DFT results

Q: What does r²SCAN molecular dynamics give for one impact of a neutral 25 eV He atom on MoS2 monolayer (incident along the normal, aimed at a point 0.1 Å from the highest Mo atom, on a line that passes 1.77 Å from S at the top and 1.80 Å from S at the top, slab at 0 K) (remark: one trajectory, not a mean)?
A: The He projectile depth at deepest penetration (from the topmost host atom, positive downward) is 0.58 angstrom, the projectile–Mo d_min over the whole run is 0.99 angstrom, the projectile–S d_min over the whole run is 1.78 angstrom, the largest recoil energy imparted to any one sulfur atom of the target is 0.49 eV and the largest recoil energy imparted to any one molybdenum atom of the target is 2.91 eV.

Q: What does r²SCAN molecular dynamics give for one impact of a neutral 8 eV He atom on bare W(100) (incident along the normal, on a line that passes 0.53 Å from W at the top and 1.73 Å from W 1.5 Å below the top, slab at 0 K) (remark: one trajectory, not a mean)?
A: The He projectile depth at deepest penetration (from the topmost host atom, positive downward) is -1.10 angstrom, the projectile–W d_min over the whole run is 1.26 angstrom and the largest recoil energy imparted to any one tungsten atom of the target is 0.43 eV.